Simulation summary

Within PBE0-D3(BJ)//ωB97X-D3(BJ), the gas-phase ion-pair formation e⁻ + AlBr3(PMe3) → AlBr3⁻ + PMe3⁺ + e⁻ (remark: not checked against measurements) is found to have a thermochemical threshold energy at 0 K of 7.69 eV. Within PBE0-D3(BJ)//ωB97X-D3(BJ), the gas-phase dissociative electron attachment e⁻ + MoCpCl(CO)3 → MoCl(CO)3 + Cp⁻ (remark: not checked against measurements) is found to have a thermochemical threshold energy at 0 K of 1.56 eV. Within r²SCAN-D4//ωB97X-D3(BJ), the gas-phase dissociative electron attachment e⁻ + SiHFBr2 → SiHFBr + Br⁻ (remark: not checked against measurements) is found to have a thermochemical threshold energy at 0 K of 0.66 eV. Within PBE0-D3(BJ)//ωB97X-D3(BJ), the Mo(PH3)⁺ + CO + 2e⁻ channel in electron ionization of gas-phase Mo(CO)(PH3) (remark: not checked against measurements; a ground state's spin is unsure; the neutral has a lower form) is found to have a thermochemical threshold energy at 0 K of 7.11 eV. Within PBE0-D3(BJ)//ωB97X-D3(BJ), the gas-phase dissociative ionization e⁻ + GeMe(SiH3) → GeMe⁺ + SiH3 + 2 e⁻ (remark: not checked against measurements) is found to have a thermochemical threshold energy at 0 K of 9.38 eV. the gas-phase dissociative ionization e⁻ + GaMe2(Me-amd) → GaMe2 + Me-amd⁺ (rearranged) + 2 e⁻ (Me-amd: N,N'-dimethylacetamidinato) was studied in ωB97M-V//ωB97X-D3(BJ) (remark: not checked against measurements), where its thermochemical threshold energy at 0 K equals 12.33 eV. the gas-phase dissociative ionization e⁻ + SiMe3Cl → SiMe3 + Cl⁺ + 2 e⁻ was studied in PBE0-D3(BJ)//ωB97X-D3(BJ) (remark: not checked against measurements), where its thermochemical threshold energy at 0 K equals 17.92 eV. the gas-phase ion-pair formation e⁻ + MoCp(NH2) → Mo(NH2)⁺ + Cp⁻ + e⁻ was studied in PBE0-D3(BJ)//ωB97X-D3(BJ) (remark: not checked against measurements), where its thermochemical threshold energy at 0 K equals 8.78 eV. Within PBE0-D3(BJ)//ωB97X-D3(BJ), the gas-phase dissociative electron attachment e⁻ + EtNH2 → NH2CH2CH2⁻ + H (parent molecule: ethylamine) (remark: not checked against measurements) is found to have a thermochemical threshold energy at 0 K of 4.04 eV. the gas-phase dissociative electron attachment e⁻ + InMeI2 → InMeI + I⁻ was studied in PBE0-D3(BJ)//ωB97X-D3(BJ) (remark: not checked against measurements), where its thermochemical threshold energy at 0 K equals -0.14 eV. Within CCSD(T)//ωB97X-D3(BJ), the gas-phase dissociative electron attachment e⁻ + SiMe2(iPr) → SiMe2 + iPr⁻ (remark: not checked against measurements) is found to have a thermochemical threshold energy at 0 K of 2.59 eV. Within CCSD(T)//ωB97X-D3(BJ), dissociative electron attachment to gas-phase RuO2F2 yielding O⁻ and RuOF2 (remark: not checked against measurements; some of this molecule's thresholds have a large triples correction) is found to have a thermochemical threshold energy at 0 K of 2.29 eV. the SiH + Br⁺ + 2e⁻ channel in the electron ionization of gas-phase SiHBr was studied in r²SCAN-D4//ωB97X-D3(BJ) (remark: not checked against measurements), where its thermochemical threshold energy at 0 K equals 15.59 eV. Within B2GP-PLYP-D3(BJ)//ωB97X-D3(BJ), the dipolar dissociation (DD) channel e⁻ + CrO2F2 → F⁻ + [CrO2F]⁺ + e⁻ (gas phase) (remark: not checked against measurements) is found to have a thermochemical threshold energy at 0 K of 11.63 eV. the gas-phase dissociative electron attachment e⁻ + HfCp2(NH2)2 → HfCp2(NH2) + NH2⁻ was studied in PBE0-D3(BJ)//ωB97X-D3(BJ) (remark: not checked against measurements), where its thermochemical threshold energy at 0 K equals 3.03 eV. the gas-phase DEA reaction TaO(NH2)2 + e⁻ → Ta(NH2)2⁻ + O was studied in CCSD(T)//ωB97X-D3(BJ) (remark: not checked against measurements), where its thermochemical threshold energy at 0 K equals 7.93 eV. Within PBE0-D3(BJ)//ωB97X-D3(BJ), the ScCl2⁺ + SH + 2e⁻ channel in electron ionization of gas-phase ScCl2(SH) (remark: not checked against measurements) is found to have a thermochemical threshold energy at 0 K of 11.01 eV. the SiH3 + H⁺ + 2e⁻ channel in the electron ionization of gas-phase SiH4 was studied in B2GP-PLYP-D3(BJ)//ωB97X-D3(BJ) (remark: not checked against measurements), where its thermochemical threshold energy at 0 K equals 17.39 eV. Within B2GP-PLYP-D3(BJ)//ωB97X-D3(BJ), the gas-phase dissociative electron attachment e⁻ + Pt(acac) → Pt⁻ + acac (acac: acetylacetonato) (remark: not checked against measurements) is found to have a thermochemical threshold energy at 0 K of 0.99 eV. the gas-phase dissociative ionization e⁻ + Ru(Me-amd)2 → Ru(Me-amd) + Me-amd⁺ (rearranged) + 2 e⁻ (Me-amd: N,N'-dimethylacetamidinato) was studied in ωB97M-V//ωB97X-D3(BJ) (remark: not checked against measurements; a ground state's spin is unsure), where its thermochemical threshold energy at 0 K equals 12.61 eV. Within B2GP-PLYP-D3(BJ)//ωB97X-D3(BJ), the W(OH)2 + O⁺ + 2e⁻ channel in the electron ionization of gas-phase WO(OH)2 (remark: not checked against measurements; a ground state's spin is unsure) is found to have a thermochemical threshold energy at 0 K of 21.36 eV. the gas-phase dissociative ionization e⁻ + SiF3(dmp) → SiF2(dmp) + F⁺ + 2 e⁻ (dmp: 3-dimethylaminopropyl) was studied in B2GP-PLYP-D3(BJ)//ωB97X-D3(BJ) (remark: not checked against measurements), where its thermochemical threshold energy at 0 K equals 24.17 eV. Within r²SCAN-D4//ωB97X-D3(BJ), the gas-phase DEA channel Cu(OAc)2 + e⁻ → Cu(OAc) + OAc⁻ (remark: not checked against measurements) is found to have a thermochemical threshold energy at 0 K of 0.96 eV. the gas-phase dissociative electron attachment e⁻ + GaMe2(CF3) → GaMe(CF3) + CH3⁻ was studied in ωB97M-V//ωB97X-D3(BJ) (remark: not checked against measurements), where its thermochemical threshold energy at 0 K equals 3.22 eV.